r2SCAN molecular dynamics predicts that one impact of a neutral 25 eV Ar atom on clean W(110) surface (incident along the normal, aimed at a point 0.1 Å from the highest W atom, on a line that passes 0.10 Å from W at the top and 1.48 Å from W 2.1 Å below the top, slab at 0 K) (remark: not checked against measurements; one trajectory, not a mean) has a final translational energy E_f of scattered Ar of 12.67 eV, an energy ratio E1/E0 of the scattered Ar projectile of 50.7 %, an angle of reflection θr of Ar relative to the normal of 8 degrees and an angle through which the reflected Ar projectile is deflected from its original direction of 172 degrees.